compound & space group & theory & heat of formation [eV/atom] & observed \\
\hline
trigonal Sr$_3$WCr$_2$MnCu$_2$ & P$\bar{3}$m1 & r²SCAN & 0.03 & - \\
AuWSe3 & P2 & r2SCAN+rVV10 & -0.36 & - \\
triclinic CuHg$_3$AlO$_5$ & P1 & r2SCAN+rVV10 & -1.20 & - \\
cubic LiTcO$_4$ & F$\bar{4}$3m & r²SCAN & -1.76 & - \\
Na3Os2Sb5 & P21/c & r²SCAN & -0.05 & - \\
MoSbO5 & Pc & r2SCAN+rVV10 & -1.85 & - \\
rhombohedral BaPd$_3$Si$_5$ & R3m & r²SCAN & -0.52 & - \\
trigonal Zn$_5$O$_4$ & P3m1 & r²SCAN & -1.37 & - \\
AlHTe & P21 & r2SCAN+rVV10 & -0.30 & - \\
rhombohedral Ge$_2$Bi$_5$ & R$\bar{3}$m & r2SCAN+rVV10 & 0.17 & - \\
orthorhombic Mo$_4$C & Pmn2$_1$ & r²SCAN & -0.05 & - \\
tetragonal VF$_4$ & I4/mmm & r2SCAN+U+rVV10 & -2.98 & VF4 (P21/c): formation enthalpy = -335.4 kcal/mol (298 K) \\
monoclinic GeW$_2$O$_6$ & P2$_1$/m & r2SCAN+rVV10 & -2.04 & - \\
triclinic BaCu$_3$PSe$_5$ & P1 & r²SCAN & -0.64 & - \\
hexagonal NiPdSi & P$\bar{6}$2m & r²SCAN & -0.61 & - \\
Cr3Mn2 & P-421m & r2SCAN+rVV10 & 0.15 & - \\